First-principles data

HSE06 + transition-state theory with r2SCAN prefactors gives oxygen vacancy in amorphous In–Ga–Zn–O (In:Ga:Zn = 3:1:1) (168-atom supercell, sample 5) (remark: a learned potential made the glass; not checked against measurements; corrected for the glass's own relaxation) an activation energy of the defect's diffusivity (charge +2, 100 to 400 °C) of 0.84 eV and a log10 of the diffusivity's Arrhenius prefactor in cm²/s (charge +2, 100 to 400 °C) of -2.5.
transition-state theory on optB88-vdW//r2SCAN+rVV10 predicts that triethylaluminium adsorbed on a full inhibitor layer of aniline (bound by aniline → C6H6N* + ½ H2; 1.9 per nm²), less one molecule per cell, on bare (0001) face of ruthenium (1.57 nm² periodic slab model) (remark: not checked against measurements; with estimated vibrations) has a Arrhenius activation energy of molecular desorption (250 °C) of 2.22 eV, a log10 of the rate constant of molecular desorption in s⁻¹ (150 °C) of -6.5, a log10 of the rate constant of molecular desorption in s⁻¹ (250 °C) of -1.5 and a log10 of the rate constant of molecular desorption in s⁻¹ (350 °C) of 1.9.
LAK on r2SCAN geometries gives an In atom (bonded to 6 O; 3.80 Å from the defect) at an O vacancy (charge +2; the missing O was bonded to 3 In; nearest metals In at 2.1 Å, In at 2.3 Å, In at 2.9 Å, Zn at 2.9 Å and Zn at 3.1 Å) in indium zinc oxide (amorphous, 1 In per 5 Zn) (remark: such values missed their lab check, which had only other elements; a learned potential made the glass; includes a lasting rearrangement of the glass) a quadrupole coupling C_Q of ¹¹⁵In of -137 MHz.
HSE06 hybrid DFT gives a substitutional copper impurity at the hafnium site (Cu_Hf) in ordered Hf0.5Zr0.5O2 [Pc, No. 7] (polar orthorhombic phase, Hf and Zr in alternate (001) planes, charge 0, spin 3/2, about C1 symmetry, nucleus: O with 1 Cu at 2.01 Å, 1 Hf at 2.04 Å and 1 Zr at 2.16 Å, 2.01 Å from the atom with the most spin) (remark: a lower, rearranged state exists) a net p spin on the atom (in its PAW sphere) of 0.175 electrons.
TASK gives a near-interface N dangling bond back-bonded to three Ga atoms in HfO2/GaN(0001) (d = 1.3 Å into GaN, interface 2: N-polar GaN(000-1)/HfO2) (remark: one site in one model; a metastable level in HSE06; the same calculation in HSE06 failed its lab check on Si and SiC) a transition level above valence band of GaN (0/-1) of 0.97 eV.
RPBE + Boltzmann transport with electron-phonon scattering predicts that Na (elemental sodium) [P63/mmc, No. 194] has a phonon-limited resistivity at 295 K (along a) of 4.16 μΩ cm, a phonon-limited resistivity at 295 K (along c) of 4.19 μΩ cm, a phonon-limited resistivity at 295 K (from the conductivity's mean over directions) of 4.17 μΩ cm and an electron mean free path at 295 K, as ρλ over the phonon-limited resistivity of 35.4 nm.
ωB97M-V/SMD//B3LYP-D4 gives the Si-Si bond-breaking attack of HF2⁻(aq) on the SiH(SiH3)(OH)-SiH3 cluster model of silicon (3 additional explicit H₂O, etchant at 1 mol L⁻¹, associative reaction path) (remark: this method missed its lab check) an electronic energy of the product complex relative to the separated reactants of -165.8 kJ/mol.
transition-state theory on optB88-vdW//r2SCAN+rVV10 (no better than guessing on published processes) predicts that the initial uptake of tricarbonyl(trimethylenemethane)ruthenium after the inhibitor butanethiol (100 Pa; a full layer wherever it stays) on disordered RuO2 layer on Ru(0001), with 3.8 OH per nm² (a model of ruthenium's native oxide) versus amorphous SiO2 with 4.1 OH per nm² (precursor at 10 Pa) (remark: r2SCAN+rVV10 missed its lab check on sticking probabilities; first steps on ideal surfaces, not a film's selectivity; one patch of a glass that a learned potential made; the limits are for a further step that takes 1 s or no time; the reference surface relaxed to a lower form; the slab has a lower form; this approach missed its lab check on selectivity; uptake on oxidised Ru may be too low) has a lower limit of log10 of the uptake rate on oxidised Ru over that on SiO2 (250 °C) of -11.1, a lower limit of log10 of the uptake rate on oxidised Ru over that on SiO2 (350 °C) of -9.2, a upper limit of log10 of the uptake rate on oxidised Ru over that on SiO2 (250 °C) of -8.8 and a upper limit of log10 of the uptake rate on oxidised Ru over that on SiO2 (350 °C) of -5.3.